Q: What does r2SCAN+rVV10 on rescaled rev-vdW-DF2 geometries give for S_ad on PtSi(011) (Si termination) (a, b, c labelled so that b < a < c, 1.3 S atoms per square nanometre, lowest-energy site) (remark: the same calculation in rev-vdW-DF2 missed its lab check on pure metals)?
A: The adsorption energy (S taken from gaseous H2S minus H2, negative if exothermic) is -1.03 eV.

Task: estimate the r2SCAN+rVV10 result for the ligand transfer Cl* + HI → I* + HCl, which hands I to a top Hf atom (originally bonded to 4 O and 3 Cl) on Cl-terminated (-111) surface of monoclinic HfO2 with 9.2 Cl atoms per nm² (1.31 nm² surface cell) (remark: not checked against measurements; a far lower form of the product probably exists; includes the strain of a crowded layer).
Answer: reaction energy (from the separated reactants to the adsorbed products, before desorption) 0.99 eV

Q: What does r2SCAN on HSE06 geometries give for a pair made of a hafnium-for-yttrium substitution and a calcium-for-yttrium substitution in cubic yttrium oxide in Ia-3 (charge -1, spin 1/2, on the Y site with 6 O at a mean 2.28 Å and the Y site with 6 O at a mean 2.28 Å, about C1 symmetry, nucleus: O with 4 Y at 2.22 to 2.28 Å, 4.15 Å from the atom with the most spin) (remark: in a test radical the isotropic part was over 25% off the all-electron value)?
A: The isotropic ¹⁷O hyperfine coupling a is -18.2 MHz and the axial ¹⁷O hyperfine coupling b (A∥ = a + 2b) is -3.89 MHz.

Task: estimate the r2SCAN result for a freestanding 1.21-nm-thick (110)-oriented thin film of rhodium in Fm-3m (9-atomic-layer slab, ordered F adsorption on the top side at a coverage of 9.8 × 10¹⁴ atoms/cm²) (remark: not checked against measurements; magnetic here, unlike the bulk, perhaps spuriously).
Answer: adsorption energy per F atom (against ½ F2, negative if bound, without zero-point energy) -2.78 eV

Q: What does r2SCAN+rVV10 give for the reaction O-H* + ZrCl4 → O-ZrCl3* + HCl (first ligand exchange) on hydroxylated C-type (bixbyite) In2O3(111) with 3.4 bridging OH per nm² (1.78 nm² supercell) (remark: this method missed its lab check on barriers; no saddle was found)?
A: The activation barrier (from the adsorbed state) is 2.15 eV.

Q: What does r2SCAN-D4/SMD//B3LYP-D4 give for the reaction Si(OH)3(OC(O)(CH3)) + HF = CH3COOH + SiF(OH)3 (aqueous, as written) (1 mol dm⁻³ in pure water, undissociated forms, no explicit solvent) (remark: checked against only a few measurements; the continuum hydrates HF too weakly)?
A: The Gibbs energy of reaction at 25 °C is -60.9 kJ/mol.

Q: What does r2SCAN+rVV10 give for a C atom (bonded to 3 H and Al) of intact adsorbed AlMeCl2 on Ru(0001), with a full layer of H in fcc hollows (coverage 0.99 per nm²)?
A: The shortest bond length C-H is 1.09 Å, the longest bond length C-H is 1.10 Å, the bond length C-Al is 1.94 Å and the height above the adsorbate-free surface's top heavy atom is 3.6 Å.

Task: estimate the DD-RSH-CAM result for Na on Pb's site in rock-salt PbSe in Fm-3m.
Answer: distance from the Na atom to its nearest neighbour, Se (charge -1) 3.07 Å and displacement of the Na atom from the lattice site (charge -1) 0.01 Å

Q: What does r2SCAN give for magnesium aluminate in Fd-3m (spinel, [110] tension, all other stress components relaxed) (remark: past the first instability in r2SCAN)?
A: The transverse strain (along [001], at 32.5% tensile strain) is -18.2 %, the transverse strain (along [001], at 35% tensile strain) is -18.7 %, the transverse strain (along [001], at 37.5% tensile strain) is -19.2 % and the transverse strain (along [001], at 40% tensile strain) is -19.5 %.

Task: estimate the HSE06 result for the H2O/2OH defect from one additional water molecule in amorphous In-Ga-Zn-O (cation composition 1:4:1) (average over sites adjacent to voids) (remark: a learned potential made the glass; not checked against measurements, and a related check on crystals missed).
Answer: energy as two hydroxyls less that as the whole molecule -0.30 eV

Q: What does HSE06 give for a Ga dangling bond with three N back-bonds plus an added F atom near the interface between SiO2 and GaN(1-100) (d_int = 0.6 Å (in GaN, from interface #1)) (remark: one site in one model; the site was built around H, so may be tight; a lower structure may be missing; not checked against measurements)?
A: The binding energy (positive if bound) relative to interstitial F 5.2 Å into the GaN (Fermi level at the VBM of GaN) is 3.34 eV, the binding energy (positive if bound) relative to interstitial F 5.2 Å into the GaN (Fermi level at mid-gap of GaN) is 3.34 eV and the binding energy (positive if bound) relative to interstitial F 5.2 Å into the GaN (Fermi level at the CBM of GaN) is 2.98 eV.

Q: What does r2SCAN+rVV10 on rev-vdW-DF2 geometries give for an ordered monolayer of the phosphonic acid C12H27O3P (R-PO(OH)2 → RPO3H* + ½ H2, R = dodecyl) on clean TiC(100) surface (molecules packed at 3.57 per nm², 1 to a cell) (remark: not checked against measurements)?
A: The reaction energy per molecule (from the uncoated surface and the gas, negative if favourable) is -2.87 eV and the work function of the uncoated surface is 4.56 eV.

Q: What does r2SCAN+rVV10//rev-vdW-DF2 give for the decomposition of SiF3CH3* into SiF2CH3* and F* over Si/Ti-terminated TiSi2(131) in the C54 phase (lattice constants ordered a < b < c) (remark: not checked against measurements)?
A: The reaction energy (each species adsorbed separately) is -1.01 eV.

Task: estimate the r2SCAN result for titanium in place of an tungsten atom in amorphous Ta40W35Si25 (averaged over sites) (remark: a learned potential made the glass).
Answer: Bader charge of Ti 1.14 e, Bader volume of Ti 10.3 Å³, magnetic moment of Ti 0 μB and distance from Ti to its nearest atom 2.46 Å

Task: estimate the r2SCAN+rVV10 result for a C atom (bonded to 3 F and C; C-F 1.35 to 1.36 Å, C-C 1.49 Å) of intact adsorbed hexafluoroacetylacetone (enol) on TiN(111), with a full layer of NH in the places of the next N (coverage 1.08 per nm²) (remark: an idealized termination; a bond of the surface opens).
Answer: height above the adsorbate-free surface's top heavy atom 3.4 Å

Q: What does r2SCAN give for an interstitial argon atom in IrAl in Pm-3m (Ar at its preferred site, with 4 Al and 2 Ir in its coordination shell) (remark: the real crystal is probably full of vacancies, unlike this ideal one)?
A: The Bader charge of Ar is -0.46 e and the Bader volume of Ar is 12.6 Å³.

Task: estimate the harmonic transition-state theory on r2SCAN+rVV10//rev-vdW-DF2 result for the Ir(acac)3* → Ir(CH3C(O)CC(CH3)O)(acac)2* + H* step on iridium (211) bearing 5.5 adsorbed O atoms per nm² (1.82 nm² cell, acac: acetylacetonate) (remark: the same calculation in rev-vdW-DF2 missed its lab check on clean surfaces' barriers; the layer rearranges into a higher form than its reference, and a lower one may exist; the search may have missed a lower arrangement of the layer; may be too fast, as any rise to the separated fragments isn't counted).
Answer: log10 of the forward rate constant in s⁻¹ (200 °C) 1.9, log10 of the forward rate constant in s⁻¹ (300 °C) 3.9 and log10 of the forward rate constant in s⁻¹ (400 °C) 5.3

Q: What does r2SCAN give for vanadium (V, which isn't a vacancy) on Ga's site in beta-Ga2O3 in C2/m (in its lowest form at each charge) (remark: the supercell may bias an open shell's anisotropy; not checked against measurements)?
A: The lowest principal value of the elastic dipole (positive if it expands the crystal) (charge +1, Fermi level at the valence band top) is -2.0 eV, the middle principal value of the elastic dipole (positive if it expands the crystal) (charge +1, Fermi level at the valence band top) is 0.0 eV and the highest principal value of the elastic dipole (positive if it expands the crystal) (charge +1, Fermi level at the valence band top) is 0.3 eV.

Task: estimate the r2SCAN+rVV10//rev-vdW-DF2 result for MoOCl4* dissociation to MoOCl3* + Cl* on the (112) face of Si-terminated tetragonal MoSi2 carrying 6.5 CH3 per nm² (surface cell area 1.24 nm²) (remark: the same calculation in rev-vdW-DF2 missed its lab check on clean surfaces' barriers; the layer has a lower arrangement that the search missed; the barrier may be too high, as the path starts above the reactants' lowest state; the surface itself rearranges; the layer rearranges into a higher form than its reference, and a lower one may exist; may include a further rebuilding of the surface).
Answer: energy of the transition state less that on the clean surface, both relative to the gas 1.93 eV

Q: What does HISS give for interstitial F in amorphous In-Ga-Zn oxide (In:Ga:Zn = 2:1:2) (remark: a learned potential made the glass; not checked against measurements; a lower hop is often missed; one hop doesn't show how mobile it is)?
A: The standard deviation over sites of the lowest single-hop barrier (charge -1, F moves to another place) is 0.53 eV.

Q: What does PBEsol on HSE06 geometries give for a zirconium-for-aluminum substitution in wurtzite aluminum nitride (charge -1, spin 1, about C3v symmetry, nucleus: Zr with 5 N at 2.14 to 2.66 Å, part of the defect and with the most spin) (remark: hardly checked against measurements for such a metal; much of the isotropic part may be the PAW potential's error; the isotropic part is numerically unsure by about 3 MHz; the orbital term is left out, and may be large; the isotropic part lacks core polarization)?
A: The isotropic ⁹¹Zr hyperfine coupling a is 56.1 MHz.

Task: estimate the r2SCAN+rVV10 result for ZrSSe on ZrSe2 with the S plane at the interface (S-Zr-Se upward), sliding from AbC AcB to AbC BaC stacking (stacking sequence read from the bottom up, capital letters denote anions, lattice-matched by strain) (remark: not checked against measurements).
Answer: interlayer binding energy (in AbC BaC stacking) 16.14 meV/Å², sliding barrier (out of AbC BaC stacking) 12.59 meV per unit cell, sliding barrier per area (out of AbC BaC stacking) 1.028 meV/Å², sliding barrier (out of AbC AcB stacking) 12.41 meV per unit cell and peak interlayer shear stress (out of AbC BaC stacking) 235 MPa

Task: estimate the HSE06 ΔSCF on r2SCAN+rVV10 geometries result for a surface Ga atom (bonded to 3 N, and to C of the adsorbate; 0.2 Å above the adsorbate-free surface's top heavy atom) beside reacted Pt(MeCp)Me3 (split into C8H13Pt (on Ga and N) and CH3 (on Ga)) on clean GaN(10-10) (at a coverage of 1.01/nm²) (remark: its lab check passed, but had no case like this; other products may be lower).
Answer: core-level Ga 2p3/2 binding-energy shift (relative to the substrate's own line) -0.05 eV

Q: What does HSE06 on r2SCAN geometries give for an O atom (bonded to 4 In; 3.49 Å from the defect) at an O vacancy (charge 0; the missing O was bonded to 3 In and 1 Zn; nearest metals In at 1.6 Å, Zn at 1.8 Å, In at 2.0 Å, In at 2.9 Å and In at 3.7 Å) in amorphous In-Zn oxide (In:Zn = 2:1) (remark: such values missed their lab check; a learned potential made the glass; includes a lasting rearrangement of the glass)?
A: The quadrupole coupling C_Q of ¹⁷O is -3.86 MHz.